r2SCAN+rVV10 gives I_{Cl}^0 in Cl2I4Rb2Th in C2/m (36-atom simulation cell, with respect to the elemental phases) (remark: doubtful: it includes the strain energy of another functional's geometry) a formation energy of 1.0 eV. DFT (LDA) predicts that He_{i}^0 in GeO2 in I-42d (24-atom cell, Ge-rich growth conditions) (remark: doubtful: it includes the strain energy of another functional's geometry) has a formation energy of 0.1 eV. DFT (r2SCAN) gives V_{Pt}^0 in Co4PtTi in F-43m (24-atom simulation cell, with respect to the elemental phases) (remark: doubtful) a formation energy of 3.1 eV. hybrid DFT (HSE06) gives a neutral B interstitial in MoRu3Ni4 in Cm (24-atom cell, from the pure elements) (remark: doubtful: it includes the strain energy of another functional's geometry) a formation energy of 0.2 eV. r2SCAN+D3(BJ) predicts that V_{O}^0 in AlBa2O6Ta in Fm-3m (40-atom simulation cell, with respect to the elemental phases) has a formation energy of 7.1 eV. BEEF-vdW gives Ga_{Ta}^0 (14-fold site) in B2GaTa5 in Fmmm (32-atom simulation cell, with respect to the elemental phases) a formation energy of 1.4 eV. PET-OMat-S (machine-learned potential) predicts that a neutral B vacancy (site 5 of 6) in B6As5Sb in Pm (48-atom cell, from the pure elements) has a formation energy of 1.4 eV. hybrid DFT (HSE06) predicts that V_{Ba}^0 (20-fold site) in Ba3Cu2Pt7 in R-3m (36-atom simulation cell, with respect to the elemental phases) (remark: doubtful: it includes the strain energy of another functional's geometry) has a formation energy of 3.7 eV. DFT (LDA) gives a neutral I vacancy (next to 3 Sr) in a sheet of Sr2CaI6 (45-atom cell, from the pure elements) (remark: doubtful: it includes the strain energy of another functional's geometry) a formation energy of 4.8 eV. DFT (PBEsol) predicts that a neutral Co vacancy in CoCrP2 in Pmc21 (32-atom cell, from the pure elements) has a formation energy of 1.9 eV. MACE-MPA-0 (machine-learned potential) gives Pt_{Al}^0 (next to 6 Al, 2 Cu and 6 Ni) in Al6CuNi4Pt in P4mm (24-atom simulation cell, with respect to the elemental phases) a formation energy of 0.0 eV. AM05 gives Na_{Rb}^0 in F5NaORb2Zr in I4mm (30-atom simulation cell, with respect to the elemental phases) a formation energy of 0.7 eV. DFT (r2SCAN) predicts that V_{Sb}^0 (site 1 of 4) in Al2In5Sb7 in Imm2 (28-atom simulation cell, with respect to the elemental phases) has a formation energy of 2.9 eV. vdW-DF3-opt1 gives a neutral N vacancy in Ta2WN3 in P3 (36-atom cell, from the pure elements) (remark: doubtful: it includes the strain energy of another functional's geometry) a formation energy of 1.9 eV. SevenNet-l3i5 (machine-learned potential) gives Al_{V}^0 in Al2Co9V in P4/mmm (48-atom simulation cell, with respect to the elemental phases) a formation energy of -0.1 eV. hybrid DFT (HSE06) predicts that V_{Pd}^0 (14-fold site) in B2Cu5Pd5 in F-43m (24-atom simulation cell, with respect to the elemental phases) (remark: doubtful: it includes the strain energy of another functional's geometry) has a formation energy of 2.3 eV. DFT (LDA) gives a neutral B interstitial in TiIrAl3 in Pm-3m (30-atom cell, from the pure elements) (remark: doubtful: it includes the strain energy of another functional's geometry) a formation energy of 2.7 eV. hybrid DFT (HSE06) gives Li_{Mn}^0 in LiMnO2 in Fddd (32-atom simulation cell, with respect to the elemental phases) (remark: doubtful: it includes the strain energy of another functional's geometry) a formation energy of 1.9 eV. hybrid DFT (HSE06) predicts that a neutral Cl vacancy in RbMgIrCl6 in P312 (27-atom cell, from the pure elements) (remark: doubtful: it includes the strain energy of another functional's geometry) has a formation energy of 2.7 eV. DFT (r2SCAN) predicts that a neutral S vacancy in Cd2Hg2SSe3 in P3m1 (32-atom cell, from the pure elements) has a formation energy of 1.6 eV. vdW-DF3-opt1 gives V_{S}^0 (site 6 of 8) in MoS8TiW2 in P3m1 (48-atom simulation cell, with respect to the elemental phases) (remark: doubtful: it includes the strain energy of another functional's geometry) a formation energy of 3.6 eV. DFT (r2SCAN) predicts that v_{Zr}^0 (site 1 of 2) in C5V2Zr3 in R-3m (40-atom simulation cell, with respect to the elemental phases) has a formation energy of 8.1 eV. DFT (r2SCAN) predicts that a neutral Y vacancy (next to 2 Ca and 10 Y) in CaY8 in I4/mmm (27-atom cell, Y-rich) has a formation energy of 1.5 eV. hybrid DFT (HSE06) gives a neutral Ge-on-Si antisite (site 5 of 8) in SiGe in R3m (48-atom cell, Si-rich) (remark: doubtful: it includes the strain energy of another functional's geometry) a formation energy of 0.0 eV.